Simulation summary

- BaInGaO4 (space group Imma): MS2 calculated minimum direct band gap 2.012 eV
- Y₃NbO₇ (space group Cmcm): evGW0@r2SCAN calculated minimum direct band gap 5.041 eV
- W₂MoSe₆ (space group P6̄m2), (0001) biaxial strain, ε = +1.5%: evGW0@r2SCAN calculated minimum direct band gap 1.895 eV
- Cd₂HgS₂Te (space group Imm2): HSEsol calculated minimum direct band gap 0.815 eV
- Pb2LiCuS2F2 (space group P-4m2), -1.2% biaxial strain in the (001) plane: LDA calculated minimum direct band gap 1.224 eV
- Ba₂La₂O₅ (space group P4/mmm): HSE06 calculated minimum direct band gap 3.337 eV
- C8H9NSe (space group P-1), at 1 GPa: r2SCAN+D3(BJ) calculated minimum direct band gap 2.142 eV
- SrAl₂TiO₆ (space group R32), at the lattice parameters of SrAl₂ZrO₆: mBJ calculated minimum direct band gap 2.351 eV